- InGaSe2 (space group Cm), sheet, 1 layer: PBE+D3(BJ) mean nearest-neighbour distance 2.514 Å, z_max − z_min of the atomic positions 5.156 Å, lattice parameter along the a axis 3.881 Å, cell length b 6.743 Å
- ScGaGeSiO7 (space group P1): optB86b-vdW (remark: doubtful: it includes the strain energy of another functional's geometry) E_mix (ref. Sc2GeSiO7 and Ga2GeSiO7, both Cm) 0.717 meV/atom
- Mo2SSe3 (space group P-3m1), neutral S interstitial, 36-atom cell: PBE+D3(BJ) displacement d_max of the most displaced host atom 1.476 Å
- GeSi3C3Sn (space group P3m1), neutral Si antisite on the Sn site, 32-atom cell, from the pure elements: LAK (remark: doubtful: it includes the strain energy of another functional's geometry) energy of formation -2.19 eV
- cobalt (Co) (space group Fm-3m), (001) slab, 10.4 Å film: MACE-MPA-0 (machine-learned potential) surface energy 2.61 J m-2 [measured: Co (Fm-3m): mean surface energy = 2.282 J/m² (high temperature, near melting point)]
- magnesium copper oxide MgCuO3 (space group R-3), (0001) slab, 18.2 Å film: PBE WF 7.19 eV
- cubic scandium nitride(001) surface, 11.3 Å film: PBE ionization energy 3.56 eV
- HCaOCl (space group P6_3mc), substitutional P impurity at the O site, 12.5% P: r2SCAN total spin moment m_s of the cell 1 μ_B, max. atomic spin moment m_s 0.370 μ_B
- platinum nickel silicide PtNiSi2 (space group P4mm), (110) slab, 9.2 Å film: PET-MAD-S 1.6 (machine-learned potential) surface energy 0.78 J m-2
- gallium aluminum phosphide GaAl2P3 (space group P3m1), (11-20) slab, 9.6 Å film: HSE06@PBE theoretical band gap 1.67 eV
- Al2BP3 (space group I-4m2): HSE06@PBE theoretical band gap 1.62 eV
- SnGeHf2O6, substitutional Nb impurity at the Hf site in a sheet, 1 in 6: PBEsol (remark: doubtful) WF 3.65 eV